First-principles data

| formula | space group | case | method | remark | conduction-band effective mass [m₀] |
|---|---|---|---|---|---|
| high-temperature La2WO6 | - | - | DFT-HSE06 | - | 1.40 |
| trigonal Pb2CdBeTe4 | P3m1 | - | DFT (LDA) | - | 0.59 |
| AgAuZnSiS4 | I-4 | +1% biaxial strain in the (001) plane | optB88-vdW | - | 0.17 |
| tetragonal RbNa2VO4 | I-42m | - | DFT-r2SCAN | - | 2.33 |
| tetragonal CaHfNb2O8 | I-4m2 | - | rSCAN | - | 0.83 |
| monoclinic InCrGaF6 | C2 | - | HISS | - | 0.82 |
| tetragonal Rb2LiAuH6 | I4/mmm | uniaxially strained by -1% along [100] | PBEsol+D3 | doubtful | 0.88 |
| Rb5AuO2Se | P4/mmm | - | SCAN | - | 0.93 |
| tetragonal carbon disulphide (CS2) | P4_2/mnm | - | DFT (LDA) | doubtful | 0.97 |
| monoclinic CsZn2I5 | C2 | - | DFT-HSE06 | - | 0.37 |
| monoclinic ScMnBr5 | C2/c | - | DFT-HSE06 | doubtful | 2.29 |
| monoclinic K2Pt4SeS5 | Cm | fixed Rb2Pt4SeS5 cell | DFT-HSE06 | - | 0.47 |
| monoclinic Ag2Al2S3Te | C2 | uniaxially strained by +0.8% along [001] | DFT-r2SCAN | - | 0.23 |
| Ga6PAs5 | C2 | - | MVS | doubtful | 0.39 |
| rhombohedral In7Te10 | R32 | pressurized to 3 GPa | DFT-PBEsol | - | 0.35 |
| orthorhombic aluminum(II) oxide (AlO) | Imm2 | (010) in-plane biaxial strain of -3%, no out-of-plane cell relaxation | vdW-DF2 | doubtful | 0.85 |
| Ag3TlZrS4 | P-43m | +0.5% biaxial strain in the (001) plane | LAK | doubtful | 0.70 |
| rhombohedral rubidium dibromoiodate (RbIBr2) | R-3m | - | GLLB-SC | - | 1.05 |
| monoclinic Sr2LaNbO6 | C2/m | - | DFT-PBEsol | doubtful | 0.87 |
| orthorhombic boron monoselenide (BSe) | Fmm2 | - | r2SCAN+rVV10 | doubtful | 0.36 |
| monoclinic Mg2ZnO3 | P2_1/m | - | DFT-HSE06 | - | 0.34 |
| monoclinic C4H3BrN2 | P2_1/c | - | DFT (LDA) | - | 4.12 |
| La3YLu2O9 | P3m1 | - | DFT-r2SCAN | - | 2.13 |
| zircon-type hafnium orthosilicate | - | uniaxially strained by -1% along [001] | AM05 | doubtful | 2.93 |